Calculated properties

oxygen vacancy with 2 incorporated hydrogen atoms near the interface of amorphous Al2O3 on amorphous SiO2, 0.5 Å into the amorphous SiO2 from interface 1 by TASK (remark: one site in one model; a metastable level in HSE06; includes a wider rearrangement of the stack; the same calculation in HSE06 missed its lab check) → Fermi level above the amorphous Al2O3 VBM at which charge states 0 and -1 have equal formation energy 5.36 eV, Fermi level above the amorphous Al2O3 VBM at which charge states -1 and -2 have equal formation energy 3.69 eV
reduced-density amorphous InGaZnO4 (ρ = 5.24 g cm⁻³), In atom (neighbours O at 2.05, 2.07, 2.14, 2.16 and 2.20 Å; nearest metal Zn at 3.04 Å; 5.11 Å from the defect) at an O vacancy with one H 2.5 Å away (charge 0; as H on metal; the missing O was bonded to 1 Ga and 2 Zn; the metals nearest to the vacant site are Ga at 1.7 Å, Zn at 1.8 Å, Zn at 2.2 Å, Ga at 3.5 Å and Zn at 3.6 Å) by HSE06 on r2SCAN geometries (remark: a learned potential made the glass; this form is never the stable one in HSE06) → s contribution to the local spin moment in the PAW sphere 0.002 electrons, p component of the local spin magnetization in the PAW sphere 0.002 electrons, nd↑ − nd↓ in the atom's PAW sphere 0.001 electrons
amorphous In-Ga-Zn-O (In:Ga:Zn = 1:4:1), O atom (bonded to 3 Ga; 2.88 Å from the defect) at interstitial H (charge +1; as a hydroxyl; nearest metals Ga at 2.4 Å, Ga at 2.4 Å, Ga at 2.8 Å, Zn at 2.9 Å and Ga at 3.0 Å) by HSE06 on r2SCAN geometries (remark: such values missed their lab check; a learned potential made the glass) → ¹⁷O quadrupole coupling constant (C_Q) 5.97 MHz
ZrO2:(Ge,Ti) in the polar Pca2₁ phase, on 3.12% and 3.12% of cation sites respectively, stress-free, one quasi-random Zr30GeTiO64 cell, uniform polarization reversal through the tetragonal structure by HSE06 on r2SCAN+rVV10 geometries → calculated VBM–CBM gap (at the transition state) 4.9 eV
bilayer of a-Al2O3 on top of a-InGaZn4O7, O atom (bonded to 3 Zn at 2.00 to 2.07 Å and 1 In at 2.17 Å; 6.0 Å from the defect's centre; 6.9 Å into the amorphous InGaZn4O7 from the interface) at N on O's site with added H (charge +3; spin moment 1 μB; 5.8 Å into the amorphous InGaZn4O7 from the interface) in a stack by PBEsol ΔSCF on HSE06 geometries (remark: atoms' shifts narrowly missed their lab check; one small model of the interface; the mean of any spin-split line; includes a wider rearrangement of the stack; atoms move off their sites) → O 1s core-electron binding energy shift (ΔCEBE), zeroed at the interior average of the amorphous InGaZn4O7 film without the defect -0.01 eV
heavily doped Si (Fd-3m) with Ti substituting for 0.781% of the host atoms (3.9×10²⁰ cm⁻³), periodic array of neutral dopants, at the undoped r2SCAN lattice, no spin-orbit coupling by HSE06 on r2SCAN geometries (remark: this method missed its lab check) → calculated change in the gap between the host-like VBM and CBM on doping 0.015 eV
gas-phase dissociation SbMe2(NEt2) → SbMe(NEt2) + CH3 by r2SCAN-D4//ωB97X-D3(BJ) (remark: not checked against measurements) → BDE(0 K) 2.17 eV
surface reaction CH3CH_ads → CH2CH_ads + H_ads on C54-type TiSi2(131) terminated by both Si and Ti atoms (axis convention a < b < c) by harmonic transition-state theory on RPBE//rev-vdW-DF2 → log10 k_fwd (s⁻¹) at 200 °C 6.4, log10 k_fwd (s⁻¹) at 300 °C 7.5, log10 k_fwd (s⁻¹) at 400 °C 8.3, log10 of the reverse rate coefficient in s⁻¹ per surface site at 300 °C, for unit coverages of the reacting species 9.2